## tetragonal DyNbO₄, V_Dy
r²SCAN with HSE06 band edges results
remark: further charges may be stable; 4f levels left out
transition level above valence band (+3/+2): 0.42 eV
transition level below conduction band (+3/+2): 5.04 eV
transition level above valence band (+2/+1): 1.08 eV
transition level below conduction band (+2/+1): 4.38 eV
transition level above valence band (+1/-1): 1.19 eV
transition level below conduction band (+1/-1): 4.27 eV

## rhombohedral LaAlO₃, aluminum vacancy migration, -3 charge state
DFT-r2SCAN results
remark: In 80 sites r2SCAN's value is 7.30 eV, so it may not be converged with the cell's size; not checked against measurements
migration barrier (one hop, over the shortest distance, 3.79 Å): 7.56 eV

## Na₄MoO₂N₂ [P1̄, #2], (2 2̄ 1) surface, terminated by Na (out of Na₄MoO₂), with N, Na₃MoO₂ (out of Na₄MoO₂) and N beneath, from the bulk band edges
DFT-r2SCAN results
electron affinity: 1.29 eV

## MgMn(CO₃)₂ [R3̄, #148], (101̄1) surface, terminated by half a layer of MgO₂, with CO beneath, from the bulk band edges
DFT-HSE06 results
ionization potential: 6.88 eV

## CaLa2O4 [Pnma], (001) surface, ending in O over O and Ca, from the bulk band edges
DFT-HSE06 results
electron affinity: 1.48 eV

## BaAg2As2 [I4/mmm], (101) surface, ending in As over Ag
DFT-r2SCAN results
work function: 4.67 eV

## MgZn3Se4 [I-42m]
DFT-r2SCAN results
formation energy: -0.99 eV per atom

## Ag2Ga2TeSe3 [C2], Te on Se's site, site 4c at 0.25 0.23 0.29, in the growth that favours it most
r²SCAN+rVV10 with HSE06 band edges results
formation energy with Fermi level at valence band top (charge +1): 0.31 eV
formation energy with Fermi level at valence band top (charge 0): 0.05 eV

## KNa2YSi6O15 [Imma]
r²SCAN with HSE06 band edges results
remark: only lower bounds
p type limit above valence band: 1.74 eV
n type limit below conduction band: 0.61 eV

## CH₁₀AlFN₂O₆P₂ [Cmcm, #63], Cl_O, site 8g at 0.17 0.61 0.25, in equilibrium with the phases into which the crystal would decompose
r²SCAN+rVV10 with HSE06 band edges results
formation energy with Fermi level in mid gap: 1.62 eV

## β-Tl₂TeO₃, V_O, site 4e at 0.41 0.7 0.3
r²SCAN+rVV10 with HSE06 band edges results
remark: further charges may be stable
zero phonon line (hole capture at charge +1): 1.83 eV
relaxation energy (hole capture at charge +1): 1.91 eV

## SrZnPF [P4/nmm, #129], V_P, in the growth that favours it most
r²SCAN with HSE06 band edges results
formation energy with Fermi level at valence band top (charge +3): 0.97 eV
formation energy with Fermi level at valence band top (charge +2): 0.47 eV
formation energy with Fermi level at valence band top (charge +1): 0.09 eV
formation energy with Fermi level at valence band top (charge 0): 1.78 eV

## YZnAsO [P4/nmm, #129], O_As
r²SCAN with HSE06 band edges results
transition level above valence band (+1/-1): 0.67 eV
transition level below conduction band (+1/-1): 1.13 eV

## wurtsalt ZnZrN₂, Zr_Zn
DD-RSH-CAM results
remark: further charges may be stable
transition level above valence band (+2/+1): 2.80 eV
transition level below conduction band (+2/+1): 0.59 eV

## AgGaS₀.₂₀₈Se₁.₇₉₂ [I4̄2d, #122], disordered solid solution
DFT-r2SCAN results
formation energy: -0.55 eV per atom

## PbTiO₃ [C2/c, #15], Tiᵢ
DD-RSH-CAM results
remark: further charges may be stable
transition level above valence band (+4/+3): 2.21 eV
transition level below conduction band (+4/+3): 2.54 eV
transition level above valence band (+3/+2): 3.51 eV
transition level below conduction band (+3/+2): 1.23 eV
transition level above valence band (+2/0): 3.83 eV
transition level below conduction band (+2/0): 0.92 eV